SiCl2F(ads) → SiClF(ads) + Cl(ads) on Si-terminated Mo5Si3(110) / rev-vdW-DF2 / d_TS(Si-Cl), breaking bond 2.49 Å / imaginary frequency of the transition state (magnitude, rigid slab) 24 1/cm / net Bader charge of the adsorbate at the transition state -0.57 e / zero-point energy contribution to the forward activation barrier -0.02 eV
Pca2_1 Hf0.5Zr0.5O2 (010) slab in vacuum (6 cation layers), [001] polar axis, layer-by-layer Hf/Zr ordering, adsorbate-free (1×2) cell / r2SCAN+rVV10 (remark: not checked against measurements; it may have no barrier to the lower form; only metastable) / cation layer 1–2 spacing (numbering from the higher-E_vac side) 2.515 Å / cation layer 2–3 spacing (numbering from the higher-E_vac side) 2.612 Å / cation layer 3–4 spacing (numbering from the higher-E_vac side) 2.414 Å / cation layer 4–5 spacing (numbering from the higher-E_vac side) 2.696 Å / cation layer 5–6 spacing (numbering from the higher-E_vac side) 2.271 Å